DFT results

HSE06+SOC gives Ba4Bi2O (I4mm, #107) an intrinsic Seebeck coefficient along the a axis at 300 K of 130 μV K⁻¹, an intrinsic Seebeck coefficient along the a axis at 600 K of 88 μV K⁻¹, an intrinsic Seebeck coefficient along the a axis at 900 K of 62 μV K⁻¹, a Seebeck coefficient along c at zero doping and T = 300 K of -452 μV K⁻¹, a Seebeck coefficient along c at zero doping and T = 600 K of -372 μV K⁻¹ and a Seebeck coefficient along c at zero doping and T = 900 K of -319 μV K⁻¹.
HSE06+SOC predicts that InSiSe3 (P-31m, #162) has a S (undoped, 900 K) of -611 μV K⁻¹.
r²SCAN+SOC predicts that AgCd2GaS4 (Pmn2_1, #31) has an intrinsic Seebeck coefficient along the a axis at 900 K of -787 μV K⁻¹, an intrinsic b-axis thermopower at 900 K of -696 μV K⁻¹ and a Seebeck coefficient along c at zero doping and T = 900 K of -763 μV K⁻¹.
r²SCAN+SOC gives chalcopyrite GaAlAs2 (I-42d) a S (undoped, 900 K) of -268 μV K⁻¹.
HSE06+SOC predicts that ScInSe3 (Cmc2_1, #36) has an intrinsic Seebeck coefficient along the a axis at 600 K of -649 μV K⁻¹, an intrinsic Seebeck coefficient along the a axis at 900 K of -432 μV K⁻¹, an intrinsic b-axis thermopower at 600 K of 1214 μV K⁻¹, an intrinsic b-axis thermopower at 900 K of 860 μV K⁻¹, a Seebeck coefficient along c at zero doping and T = 600 K of -912 μV K⁻¹ and a Seebeck coefficient along c at zero doping and T = 900 K of -638 μV K⁻¹.
HSE06+SOC gives IrSiS (P2_1/c, #14) a S (undoped, 900 K) of 340 μV K⁻¹.
HSE06+SOC predicts that Cu2MgGeSe4 (I-42m, #121) has an intrinsic Seebeck coefficient along the a axis at 600 K of -587 μV K⁻¹, an intrinsic Seebeck coefficient along the a axis at 900 K of -348 μV K⁻¹, a Seebeck coefficient along c at zero doping and T = 600 K of -657 μV K⁻¹ and a Seebeck coefficient along c at zero doping and T = 900 K of -390 μV K⁻¹.
r²SCAN+SOC predicts that YAuGe (P6_3mc, #186) (remark: The undoped crystal's own electrons and holes change the coefficient by 10 μV/K or more up to 10²⁰ per cm³ at 300 K, up to 10²⁰ at 600 K and up to 10²⁰ at 900 K, and the second set's often at heavier doping and lower temperature too. Those values, of which some even have their sign reversed, hang on the overlap, and on giving electrons and holes the same relaxation time. r2SCAN can close a real gap. HSE06 gives these bands no gap) has a S (undoped, 300 K) of -28 μV K⁻¹, a S (undoped, 600 K) of -17 μV K⁻¹ and a S (undoped, 900 K) of -5 μV K⁻¹.